Calculated properties

When TlAs$_{2}$O$_{6}$ (P$\bar{3}$1m) (T/K = 300) is calculated with r2SCAN meta-GGA, the lattice thermal conductivity is 5.7 W m⁻¹ K⁻¹, the lattice contribution to thermal conductivity in the isotopically pure limit is 5.7 W m⁻¹ K⁻¹, the lattice thermal conductivity κ$_{L}$ for 100 nm grains is 4.8 W m⁻¹ K⁻¹, the phonon thermal diffusivity is 2.5 mm²/s, the volumetric heat capacity at constant volume is 2.31 MJ/(m³ K) and the anharmonic phonon linewidth as a percentage of phonon frequency (weighted by heat capacity) is 1.5. When Ca$_{3}$MoO$_{6}$ (R$\bar{3}$) (T/K = 300) is calculated with r2SCAN meta-GGA, the lattice thermal conductivity is 6.5 W m⁻¹ K⁻¹, the lattice contribution to thermal conductivity in the isotopically pure limit is 6.6 W m⁻¹ K⁻¹, the lattice thermal conductivity κ$_{L}$ for 100 nm grains is 4.1 W m⁻¹ K⁻¹, the phonon thermal diffusivity is 2.8 mm²/s, the volumetric heat capacity at constant volume is 2.35 MJ/(m³ K) and the anharmonic phonon linewidth as a percentage of phonon frequency (weighted by heat capacity) is 2.0.